Computed values

Sc3PdSi3 (space group C2/m) / r²SCAN / 400–700 nm absorption cross section per volume of a sphere in water in the small-particle limit: 15 μm²/μm³ / 700–1350 nm absorption cross section per volume of a sphere in water in the small-particle limit: 7.0 μm²/μm³
AgInP$_{2}$Se$_{6}$ (space group P-31c, trigonal) / r²SCAN+rVV10 / mean Bader basin volume V$_{Bader}$ of Ag: 19.5 Å^3 / mean Bader basin volume V$_{Bader}$ of In: 17.0 Å^3 / mean Bader basin volume V$_{Bader}$ of P: 15.0 Å^3 / mean Bader basin volume V$_{Bader}$ of Se: 29.7 Å^3